With PBEsol ΔSCF on r²SCAN+rVV10 geometries, we obtain for a surface Hf atom (bonded to 6 O and H; 1.2 Å below the adsorbate-free surface's top heavy atom) beside intact adsorbed trisilylamine on bare (001) surface of monoclinic HfO2 (adsorbed at a surface density of 0.95 × 10¹⁴ per cm²) (remark: its lab check passed, but had no case like this; the surface is metastable, as it has a lower form; at best metastable, as a reacted form is lower; a bond of the surface opens; less sure for a transition metal in a compound) a core-level Hf 4f7/2 binding-energy shift (relative to the substrate's own line) of 0.05 eV.